Computed values

1. Heusler Ru2HfSn (space group Fm-3m): PET-OMATPES (a learned potential that was trained on r2SCAN), at its own relaxed structure and not DFT's formation energy -0.7 eV/atom
2. Heusler Cu2MnIn: optB88-vdW spin moment of Mn 3.60 μB
3. Cu3SbSe4 (space group I-42m): HSE06 calculated band gap 0.3 eV [measured: band gap 0.31 eV (300 K, reported gaps scatter widely, probably defects, absorption)]
4. Rb3Ta2AsS11 (space group Cc): r2SCANh calculated band gap 2.8 eV [measured: optical gap 2.21 eV (powder, electronic absorption spectroscopy)]